{"compound": "SnSi2CGe2", "space_group": "#119", "method": "GGA-PBEsol", "ΔE_f [eV atom⁻¹]": 0.41}
{"compound": "V3La4MgO12", "space_group": "#2", "method": "PBE+U", "ΔE_f [eV atom⁻¹]": -3.33}
{"compound": "α-ZrSi", "method": "r²SCAN", "ΔE_f [eV atom⁻¹]": -0.98, "experiment": "formation enthalpy -37 kcal/mol (FeB type, 298 K)"}
{"compound": "Au6NaRbS4", "space_group": "#8", "method": "GGA-PBEsol", "remark": "doubtful: it includes the strain energy of another functional's geometry", "ΔE_f [eV atom⁻¹]": -0.19}